TaC on nitride planes Al·Al·Al·Al·Al·Al·Al·Al·Al·Al·Al·Al on GaN at −2% strain, In in channel plane 2 by DFT-PBEsol (remark: planes in order from the GaN) → sheet density 20.0 10¹²/cm², mean barrier height 2.11 eV, least buckling of a nitride plane 0.59 Å, depth of the electron gas 3.61 Å, subband splitting 1.03 eV
trigonal SrTl2XeS2 [#164] by rev-vdW-DF2 → magnetic moment 0.0 μB/atom
TlHf2ZrS6 [P-62m] by DFT (r2SCAN) → formation energy -1.6 eV/atom
cubic PbZrCo2 [#225] by DFT (r2SCAN) → volume 16 Å³/atom
tetragonal Ti3ScSb [#129] by r2SCAN+rVV10 → formation energy -0.5 eV/atom
cubic magnesium polonide [#216] by r2SCAN+rVV10 → volume 36 Å³/atom
trigonal Th2CeO6 [#164] by DFT-PBEsol → volume 14 Å³/atom
Pt/Ir(111) surface (T = 300 °C, p = 100 Pa) by PBE → lowest exchange energy with the second layer 0.48 eV, barrier of O + H 0.85 eV, barrier of OH + H 0.25 eV, log10 of the cleaning time in seconds -4.10